Calculated properties

Q: What does LDA give for In3Sc2YSe6 (C2/m) (remark: doubtful: it includes the strain energy of another functional's geometry)?
A: The enthalpy of mixing ΔH_mix from the R-3m end members ScInSe2 and YInSe2 is 4.797 meV atom⁻¹.